DFT results

crystal & symmetry & case & theory & remark & result & measured \\
\hline
Mg₄CdHgTe₆ (magnesium cadmium mercury telluride) & P1 & - & BLYP+D3 & - & harmonic average of the effective mass of holes over crystal directions 0.330 m0 & - \\
ZnAuAgSiS₄ & I4̄ & +2% biaxial strain in the (001) plane & r²SCAN & doubtful & harmonic average of the effective mass of holes over crystal directions 1.046 m0 & - \\
Na₅H₄F & R3̄m & - & mBJ & - & harmonic average of the effective mass of holes over crystal directions 4.736 m0 & - \\
CdRbCl₂Br & P4/mmm & +2% uniaxial strain along [001] & EV93 & doubtful & harmonic average of the effective mass of holes over crystal directions 0.667 m0 & - \\
Zn₃Mg₃Se₅Te & P3m1 & - & HLE16 & - & harmonic average of the effective mass of holes over crystal directions 0.493 m0 & - \\
Zr3PtS6Se2 & C2/m & - & r²SCAN+rVV10 & - & harmonic average of the effective mass of holes over crystal directions 0.423 m0 & - \\
ScLiO2 & P63/mmc & - & GGA-PBEsol & - & harmonic average of the effective mass of holes over crystal directions 1.134 m0 & - \\
AlIn₅P₅As & P3m1 & on the lattice of Ga5AlP5As & SCAN & - & harmonic average of the effective mass of holes over crystal directions 0.286 m0 & - \\
Na5Co2S4Br & I4mm & - & GGA-PBEsol & doubtful & harmonic average of the effective mass of holes over crystal directions 1.175 m0 & - \\
O & C2/m & at 3 GPa & HSE06+D3(BJ) & doubtful & harmonic average of the effective mass of holes over crystal directions 1.270 m0 & - \\
TiK₂Br₄I₂ & C2/m & - & SCAN & - & harmonic average of the effective mass of holes over crystal directions 1.201 m0; median of the optical transition energies 4.568 eV & - \\
C₅H₅ClIAs & P2₁/m & - & rVV10 & doubtful & harmonic average of the effective mass of holes over crystal directions 2.585 m0 & - \\
Ni₂CrTaO₆ (nickel chromium tantalum oxide) & R3 & - & AM05 & doubtful & harmonic average of the effective mass of holes over crystal directions 3.730 m0 & - \\
CO₂ & C2/m & - & r²SCAN+rVV10 & doubtful & harmonic average of the effective mass of holes over crystal directions 1.969 m0 & - \\
InSnCrCl₆ (indium tin chromium chloride) & P3 & +4.5% shear strain between [1-100] and [11-20] & r²SCAN+rVV10 & - & harmonic average of the effective mass of holes over crystal directions 1.856 m0; maximum site-projected spin moment 2.767 Bohr magnetons; energy difference ΔE with respect to the unstrained lattice 2.416 meV atom⁻¹; shear stress τ 0.701 GPa & - \\
LiSr₂AuO₄ (lithium strontium gold oxide) & P4/mmm & -2% biaxial strain in the (001) plane & GGA-PBEsol & - & harmonic average of the effective mass of holes over crystal directions 1.242 m0; energy difference ΔE with respect to the unstrained lattice 10.47 meV atom⁻¹; direction-averaged in-plane stress σ_ip (positive for tension) -6.260 GPa & - \\
SiCl₄ & I4̄3m & at 1 GPa & r²SCAN+D4 & - & harmonic average of the effective mass of holes over crystal directions 1.714 m0 & - \\
hawleyite (CdS) & - & +1.5% shear strain between [110] and [001] & GGA-PBEsol & - & harmonic average of the effective mass of holes over crystal directions 0.293 m0; energy difference ΔE with respect to the unstrained lattice 0.457 meV atom⁻¹; shear stress τ 0.395 GPa & unstrained CdS (P63mc): hole mass = 0.8 m_e (density-of-states) \\
WMo₃Se₈ (tungsten molybdenum selenide) & P6̄m2 & -2% biaxial strain in the (0001) plane & r²SCAN+D3(BJ) & - & harmonic average of the effective mass of holes over crystal directions 1.100 m0 & - \\
BaPb₂Te₃ (barium lead telluride) & P3̄m1 & -1% biaxial strain in the (0001) plane & GGA-PBEsol & - & harmonic average of the effective mass of holes over crystal directions 0.243 m0; median of the optical transition energies 2.802 eV; energy difference ΔE with respect to the unstrained lattice 1.202 meV atom⁻¹; direction-averaged in-plane stress σ_ip (positive for tension) -0.508 GPa & - \\
Ba₂SiO₄ & P2₁/m & -1.2% biaxial strain in the (100) plane & PBEsol+D3(BJ) & doubtful & harmonic average of the effective mass of holes over crystal directions 4.934 m0 & - \\
KO (potassium oxide) & Cmce & +1.5% uniaxial strain along [100], other dimensions held & mBJ & doubtful & harmonic average of the effective mass of holes over crystal directions 7.888 m0 & - \\
Ruddlesden–Popper Ta₂SrK₂O₇ & - & - & r²SCAN+rVV10 & - & harmonic average of the effective mass of holes over crystal directions 1.939 m0 & - \\
Al₄In₃P₄As₃ & R3m & at 3 GPa & GGA-PBEsol & - & harmonic average of the effective mass of holes over crystal directions 0.226 m0 & - \\